First-principles data

Si, Sb-C pair (Sb(Si)–C(i)), charge 0, spin 1/2, about Cs symmetry, nucleus: Sb with 4 Si at 2.57 to 2.67 Å, part of the defect, 3.29 Å from the atom with the most spin; HSE06 hybrid DFT (remark: the isotropic part lacks core polarization); A(¹²¹Sb) principal value (smallest in magnitude) 484 MHz; ¹²¹Sb principal hyperfine coupling constant of intermediate magnitude 555 MHz; ¹²¹Sb HFC tensor principal component (largest in magnitude) 577 MHz
HfZrO4 (space group Pc), Sb on Hf's site, polar orthorhombic phase, Hf and Zr in alternate (001) planes, charge -2, spin 1/2, about C1 symmetry, nucleus: Sb with 5 O at 2.04 to 2.45 Å, part of the defect, 3.32 Å from the atom with the most spin; HSE06 hybrid DFT (remark: this charge is never the stable one; a lower, rearranged state exists; the isotropic part lacks core polarization); A(¹²¹Sb) principal value (smallest in magnitude) 275 MHz; ¹²¹Sb principal hyperfine coupling constant of intermediate magnitude 281 MHz; ¹²¹Sb HFC tensor principal component (largest in magnitude) 388 MHz
GaN, Sb on the Ga site, charge +1, spin 1/2, about C3v symmetry, nucleus: Sb with 4 N at 2.07 to 2.12 Å, part of the defect, 2.12 Å from the atom with the most spin; HSE06 hybrid DFT (remark: the isotropic part lacks core polarization); A(¹²¹Sb) principal value (smallest in magnitude) 10016 MHz; ¹²¹Sb principal hyperfine coupling constant of intermediate magnitude 10032 MHz; ¹²¹Sb HFC tensor principal component (largest in magnitude) 10032 MHz